Computed values

formula, symmetry, case, observed, method, remark, IP [eV]
ordered ZnS0.4Se0.6, "I-4m2, No. 119", "(100) surface, 6.0 Å film", -, PBE+D4, -, 5.64
tiemannite (HgSe), -, "(110) surface, 11.1 Å film", HgSe (F-43m): ionisation energy = 5.8 eV (photoelectric threshold), PBE+D3(BJ), -, 5.33
GeAsSe, -, two-dimensional structure, -, DFT-r2SCAN, -, 5.93
GeBi2Te4, "R-3m, No. 166", "two-dimensional structure, 2 layers", -, rev-vdW-DF2, -, 5.03
ordered Ge0.5Si0.5O2, "P-42_1m, No. 113", "(100) surface, 6.5 Å film", -, vdW-DF-C09, -, 8.49
ordered SnS0.5Se0.5, "R-3m, No. 166", "(11-20) surface, 8.3 Å film", -, DFT-PBEsol, -, 4.55
In3As2Sb, "Imm2, No. 44", "(100) surface, 8.9 Å film", -, DFT-PBE, -, 4.79
In5P2AsSb2, "Cm, No. 8", "(010) surface, 4.4 Å film", -, DFT-PBEsol, -, 5.08
HfTe2, "Fd-3m, No. 227", "(001) surface, 11.3 Å film", -, DFT-PBEsol, -, 5.11
Ge3H, -, "two-dimensional structure, with Cl for the outermost H", -, DFT-HSE06, -, 6.32
Ga2O3, -, "slab model of the (100) surface, about 12 Å thick, with Al for the outermost Ga", -, PBEsol+D3(BJ), -, 6.80
Sc2Se3, "Pnma, No. 62", "(010) surface, 5.7 Å film", -, PW91, -, 5.79
BiSb3Se3Te3, "Cm, No. 8", "two-dimensional structure, 2 layers", -, DFT (LDA), doubtful, 4.77
ordered WS0.5Se1.5, "C2/m, No. 12", "two-dimensional structure, 2 layers", -, r2SCAN+D3(BJ), -, 5.44
Hg3Se2Te, Imm2, "(010) surface, 13.6 Å film", -, PBE+D3(BJ), -, 5.14
GaS, R-3m, "sheet, 3 layers", GaS (P63/mmc): ionisation energy = 6.5 eV, DFT-r2SCAN, -, 6.01
beta-HgS, F-43m, "(110) surface, 12.5 Å film", HgS (phase not stated): ionisation energy = 5.9 eV (photoelectric threshold), DFT-PBEsol, -, 5.55
SiGe2N4, P21/m, "(010) surface, 4.5 Å film", -, HSE06@PBE, -, 6.82
Sn4SeS3, Pm, "sheet, 2 layers", -, DFT-PBEsol, doubtful, 4.23
In2Ga2Te3Se, -, two-dimensional structure, -, DFT-HSE06, doubtful, 5.82
ScAlO3, R-3, "(11-20) surface, 5.0 Å film", -, DFT (LDA), -, 6.50
CdCl2, R-3m, "sheet, 2 layers", -, rVV10, -, 8.08
Ga3As2Sb, Imm2, "(100) surface, 6.2 Å film", -, PBE0@PBE, -, 5.53
BiSb3Se4Te2, -, sheet, -, DFT-r2SCAN, -, 5.80
YbH2, "Pnma, No. 62", "(110) surface, 5.9 Å film", -, DFT-r2SCAN, 4f levels left out, 4.67
ordered Mg0.5Zn0.5O, "R3m, No. 160", "(11-20) surface, 9.7 Å film", -, DFT-PBEsol, -, 5.56
MoS2, -, "neutral missing S atom (v_S) in a sheet, under +1.5% of biaxial strain in its plane, 36-atom cell", -, DFT (LDA), -, 6.03
GaAl2As2P, "Cm, No. 8", "(010) surface, 4.0 Å film", -, DFT-PBE, -, 5.62
trigonal LiNbO3, -, "(11-20) surface, 10.4 Å film", -, DFT-PBE, -, 6.69
t-HfO2, -, "(100) surface, 3.6 Å film", -, DFT-PBE, -, 6.35
romarchite (SnO), -, "two-dimensional structure, 3 layers", "SnO (P4/nmm): ionisation energy = 4.65 eV (film, p-type, measured in air, photoelectron spectroscopy in air)", vdW-DF, -, 4.42
Hf2ZrTiN4Br4, Fmm2, "sheet, 1 layer", -, PBE+D3(BJ), doubtful, 6.38